With r²SCAN, we obtain for RhSc6Se2 (space group P-62m, No. 189) a colour CIELAB (L*) of 76, a colour CIELAB (a*) of 1, a colour CIELAB (b*) of 14 and a colour CIELAB (C*) of 14.
Calculations on Al3CaZn (space group I-4m2, No. 119) with r²SCAN yield a colour CIELAB (L*) of 81, a colour CIELAB (a*) of 5, a colour CIELAB (b*) of -7 and a colour CIELAB (C*) of 8.